{"compound": "CdZrO₃ crystallized in a perovskite lattice", "system": "space group R3c, zero stress, pseudocubic axes with a ≤ b ≤ c", "method": "DFT-PBEsol", "remark": "not checked against measurements", "average M–X–M angle between connected octahedra [deg]": 144.0, "maximum lattice angle deviation from 90° [deg]": 2.6}
{"compound": "BaTiO₃ crystallized in a perovskite lattice", "system": "space group R3m, zero stress, pseudocubic axes with a ≤ b ≤ c", "method": "DFT-PBEsol", "remark": "not checked against measurements", "average M–X–M angle between connected octahedra [deg]": 172.4, "maximum lattice angle deviation from 90° [deg]": 0.1}